Cd₄S₃Se in P3m1 by PET-OMAD-S (machine-learned potential) → lowest zone-center optical phonon frequency (negative if imaginary) 29.63 cm-1
zincblende ZnS, -2% axial strain in the [111] direction by Stillinger-Weber (force field) → lowest zone-center optical phonon frequency (negative if imaginary) 471.5 cm-1